corundum-type Ga₂O₃, substitutional aluminum impurity at the gallium site (Al_Ga), neutral, defect concentration 1 × 10²⁰ cm⁻³
functional: PBEsol (partly with r²SCAN force constants) + T-matrix and Boltzmann transport
remark: the same calculation in r2SCAN missed its lab check
mean phonon-defect scattering rate τ⁻¹ at a frequency of 1.5 THz: 0.13 ns⁻¹
mean phonon-defect scattering rate τ⁻¹ at a frequency of 2 THz: 0.46 ns⁻¹
mean phonon-defect scattering rate τ⁻¹ at a frequency of 3 THz: 3.2 ns⁻¹
mean phonon-defect scattering rate τ⁻¹ at a frequency of 4 THz: 15 ns⁻¹
mean phonon-defect scattering rate τ⁻¹ at a frequency of 6 THz: 46 ns⁻¹
mean phonon-defect scattering rate τ⁻¹ at a frequency of 8 THz: 48 ns⁻¹

4H-SiC [P6₃mc], substitutional oxygen impurity at the carbon site (O_C), 4H, hex. C site, net charge +2, 1E+20 defects/cc, excl. free-carrier scattering
functional: r²SCAN + T-matrix and Boltzmann transport
remark: this method missed its lab check on dopants that give free carriers; the defect's scattering is probably a little low
mean phonon-defect scattering rate τ⁻¹ at a frequency of 2 THz: 0.18 ns⁻¹
mean phonon-defect scattering rate τ⁻¹ at a frequency of 3 THz: 1.2 ns⁻¹
mean phonon-defect scattering rate τ⁻¹ at a frequency of 4 THz: 6.7 ns⁻¹
mean phonon-defect scattering rate τ⁻¹ at a frequency of 6 THz: 220 ns⁻¹
mean phonon-defect scattering rate τ⁻¹ at a frequency of 8 THz: 45 ns⁻¹
mean phonon-defect scattering rate τ⁻¹ at a frequency of 12 THz: 54 ns⁻¹

alpha-Al₂O₃, substitutional carbon impurity at the oxygen site (C_O), 1E20 defects/cm3 of charge +4, C shifted off its lattice site (interstitial-like, adjacent vacancy), phonon scattering by carriers not included
functional: HSE06 (partly with r²SCAN force constants) + T-matrix and Boltzmann transport
remark: the same calculation in r2SCAN missed its lab check on dopants that give free carriers; the defect's scattering is probably a little low
mean phonon-defect scattering rate τ⁻¹ at a frequency of 2 THz: 3.4 ns⁻¹
mean phonon-defect scattering rate τ⁻¹ at a frequency of 3 THz: 23 ns⁻¹
mean phonon-defect scattering rate τ⁻¹ at a frequency of 4 THz: 120 ns⁻¹
mean phonon-defect scattering rate τ⁻¹ at a frequency of 6 THz: 370 ns⁻¹
mean phonon-defect scattering rate τ⁻¹ at a frequency of 8 THz: 320 ns⁻¹
mean phonon-defect scattering rate τ⁻¹ at a frequency of 12 THz: 300 ns⁻¹

cubic diamond (C), vacant C lattice site, q = +2, defect density 1×10²⁰ cm⁻³, without phonon-carrier scattering
functional: PBEsol (partly with r²SCAN force constants) + T-matrix and Boltzmann transport
remark: the same calculation in r2SCAN missed its lab check on dopants that give free carriers; from a small supercell, whose images affect the defect strongly; a lower structure may have been missed; this charge state may not be the stable one
mean phonon-defect scattering rate τ⁻¹ at a frequency of 4 THz: 0.70 ns⁻¹
mean phonon-defect scattering rate τ⁻¹ at a frequency of 6 THz: 3.8 ns⁻¹
mean phonon-defect scattering rate τ⁻¹ at a frequency of 8 THz: 14 ns⁻¹
mean phonon-defect scattering rate τ⁻¹ at a frequency of 12 THz: 110 ns⁻¹
mean phonon-defect scattering rate τ⁻¹ at a frequency of 16 THz: 220 ns⁻¹
mean phonon-defect scattering rate τ⁻¹ at a frequency of 24 THz: 140 ns⁻¹